DFT results

crystal, space group, system, theory, remark, N↑ − N↓ in the atom's Voronoi cell [electrons]
diamond cubic Si, Fd-3m, "B on Si's site next to interstitial Fe, charge +1, spin 2, about Cs symmetry, nucleus: Si with 1 B at 2.17 Å, 3 Si at 2.37 to 2.47 Å and 1 Fe at 2.54 Å, 2.54 Å from the atom with the most spin, mean of 2 alike", r2SCAN on HSE06 geometries, -, 0.038
3C-SiC, #216, "boron atom occupying a silicon lattice site, 3C polytype, charge 0, spin 1/2, about C3v symmetry, nucleus: Si with 4 C at 1.86 to 1.90 Å, 1.86 Å from the atom with the most spin, mean of 3 alike", PBEsol on HSE06 geometries, -, 0.009
quartz (SiO2), #154, "silicon vacancy, charge -3, spin 1/2, about C1 symmetry, nucleus: Si with 4 O at 1.61 to 1.62 Å, part of the defect, 3.88 Å from the atom with the most spin", DD-PBE0 on HSE06 geometries, "HSE06, which gave the structure, may spread the hole too far", 0.000
monoclinic HfO2, P21/c, "interstitial Co, charge +2, spin 1/2, about Ci symmetry, nucleus: Co with 4 O at 1.87 to 1.89 Å and 2 Hf at 2.53 Å, part of the defect and with the most spin", PBEsol on HSE06 geometries, -, 0.947
beta-Si3N4, P63/m, "Mn on Si's site, charge -2, spin 5/2, about Cs symmetry, nucleus: Si with 4 N at 1.64 to 1.75 Å, 2.94 Å from the atom with the most spin, mean of 3 alike", PBEsol on HSE06 geometries, -, 0.023